{"formula": "Mg3NiO4", "sg": "R-3m", "xc": "r²SCAN+U", "remark": "the magnetic order is undecided", "maximum local moment m_max [μB]": 1.69, "J_s [T]": 0.31, "energetic preference for ferromagnetism over the lowest-lying alternative ordering [meV per magnetic atom]": 0.0}
{"formula": "MgSc3CrZr3N8", "sg": "P2/m", "xc": "r2SCAN meta-GGA", "remark": "the magnetic order is undecided", "maximum local moment m_max [μB]": 2.29, "J_s [T]": 0.00, "abs((N_↑ − N_↓)/(N_↑ + N_↓)) at E_F [%]": 0.00, "energetic preference for ferromagnetism over the lowest-lying alternative ordering [meV per magnetic atom]": -1}